Relaxed structures from a DFT study of the gas-phase oxidative addition Ru(tmm)(CO)2 + N2H4 → Ru(NH2)2(tmm)(CO)2; tmm: trimethylenemethane

They can include metastable forms and fragments. Learned potentials proposed many of the starting structures.

A free molecule (6 C, 10 H, 2 N, 2 O and 1 Ru atoms, triplet), relaxed in ωB97X-D3(BJ):
21
pbc="F F F"
Ru 0.07 -1.276 0.454
C -0.016 0.778 0.761
H 0.879 1.048 1.338
H -0.903 0.964 1.384
C -0.086 1.59 -0.505
C -1.33 1.904 -1.05
H -1.409 2.478 -1.978
H -2.255 1.579 -0.565
C 1.095 1.989 -1.129
H 2.07 1.729 -0.706
H 1.073 2.566 -2.058
C 0.161 -1.442 2.375
O 0.213 -1.507 3.509
C -0.025 -1.083 -1.506
O -0.077 -1.023 -2.637
N -1.831 -1.774 0.476
H -2.375 -1.967 1.304
H -2.441 -1.767 -0.329
N 2.008 -1.573 0.312
H 2.637 -1.705 1.091
H 2.543 -1.507 -0.541
